* a-SiO₂ surface at a coverage of 4.1 OH/nm², band of the symmetric C-H stretch of CH3 bonded to C (the lower in wavenumber of 2 such; one mode per cell) at the reacting site before the step (O)2Hf(NEtMe)2* + H2O → (O)2Hf(NEtMe)(OH)* + HNEtMe (earlier: Hf(NEtMe)4 binds at O-H and loses NEtMe as HNEtMe, then the grafted group loses NEtMe as HNEtMe to another O-H), supercell cross-section 1.5 nm²: GGA-PBEsol (remark: not checked against measurements; one small patch, and a learned potential made the glass) infrared intensity (per cell, field normal to the surface) 6.5 km/mol
* bare Ru(0001) surface, band of the umbrella of CH3 bonded to N (mixed with the antisymmetric deformation of CH3 bonded to N; 2 modes per cell) at the reacting site before the step NMe2* → NMe* + CH3* (earlier: NMe2 is adsorbed alone), supercell cross-section 1.0 nm²: GGA-PBEsol (remark: not checked against measurements) infrared intensity (per cell, field normal to the surface) 6.2 km/mol
* bare Mo(110) surface, band of the wag of H bonded to Mo and Si (2 modes per cell) at the reacting site after the step SiH2Cl2 → SiH2Cl* + Cl*, supercell cross-section 1.1 nm²: r2SCAN+rVV10 (remark: not checked against measurements; the product may have lower forms) infrared intensity (per cell, field normal to the surface) 0.5 km/mol
* β-Si₃N₄(0001) functionalized with NH₂ at 6.0/nm² and NH at 6.0/nm², band of the torsion of NH2 bonded to Hf (2 modes per cell) at the reacting site after the step N-H* + N-Hf(NH2)3* → (N)2Hf(NH2)2* + NH3 (earlier: HfCl4 binds at N-H and loses Cl as HCl, then NH3 replaces the grafted group's Cl with NH2, releasing HCl (three times)), supercell cross-section 1.5 nm²: GGA-PBEsol (remark: not checked against measurements; the product may have lower forms; less sure, as it couples to atoms that were held; rough, from few k-points) infrared intensity (per cell, summed over both in-plane directions) 110 km/mol
* Si(111) with a full monolayer of OH groups in on-top sites, band of the rock of CH3 bonded to Si (the 3rd highest in wavenumber of 3 such; one mode per cell) at the reacting site after the step O-H* + SiMe3(NMe2) → O-SiMe3* + HNMe2, supercell cross-section 1.2 nm²: GGA-PBEsol (remark: not checked against measurements; an idealized termination; the product may have lower forms) infrared intensity (per cell, field normal to the surface) 0.0 km/mol
* hydroxylated α-Al2O3(0001), with 15.3 bridging OH per nm², band of the bend of OH bonded to two Al (mixed with the Mo-F stretch of F bonded to Mo; the 4th highest in wavenumber of 4 such; one mode per cell) at the reacting site before the step O-H* + O-MoF5* → (O)2MoF4* + HF (earlier: MoF6 binds at O-H and loses F as HF), 1.4 nm² cell: GGA-PBEsol (remark: not checked against measurements; less sure, as it couples to atoms that were held) infrared intensity (per cell, field normal to the surface) 0.5 km/mol
* bare Ir(111) surface, band of the symmetric N-C stretch of CH3 bonded to N (4 modes per cell) at the reacting site after the step Ti(NMe2)4 → Ti(NMe2)3* + NMe2*, supercell cross-section 1.0 nm²: GGA-PBEsol (remark: not checked against measurements; the product may have lower forms) infrared intensity (per cell, field normal to the surface) 41 km/mol
* bare W(110) surface, band of the C-H stretch of CH bonded to two C and three W (one mode per cell) at the reacting site after the step RuCp2 → Ru(C5H5)* + C5H5*, supercell cross-section 1.1 nm²: GGA-PBEsol (remark: not checked against measurements; the product may have lower forms) infrared intensity (per cell, field normal to the surface) 0.2 km/mol
* (001) facet of monoclinic HfO₂ hydroxylated to 7.6 bridging OH sites per nm², band of the O-H stretch of hydrogen-bonded OH bonded to two Hf (the lower in wavenumber of 2 such; one mode per cell) at the reacting site after the step O-H* + MoO2Cl2 → O-MoO2Cl* + HCl, supercell cross-section 1.1 nm²: GGA-PBEsol (remark: not checked against measurements; the product may have lower forms; rough, from few k-points) infrared intensity (per cell, summed over both in-plane directions) 3400 km/mol
* otherwise H-terminated Ge(110), band of the scissor of PH2 bonded to Ge (one mode per cell) at the reacting site after the step PH3(g) → PH2* + H* (at two bonded surface atoms (bare Ge and bare Ge)), supercell cross-section 1.4 nm²: r2SCAN+rVV10 (remark: not checked against measurements; the product may have lower forms) infrared intensity (per cell, field normal to the surface) 0.1 km/mol
* a-InGaZnO₄ surface at a coverage of 6.9 OH/nm², band of the antisymmetric Si-O stretch of O bonded to Ga and Si (mixed with the Ga-O stretch of O bonded to Ga and Si; one mode per cell) at the reacting site after the step O-H* + O-SiH2(NHtBu)* → (O)2SiH2* + tBuNH2 (earlier: SiH2(NHtBu)2 binds at O-H and loses NHtBu as tBuNH2), supercell cross-section 1.2 nm²: GGA-PBEsol (remark: not checked against measurements; one small patch, and a learned potential made the glass; the product may have lower forms) infrared intensity (per cell, field normal to the surface) 3.1 km/mol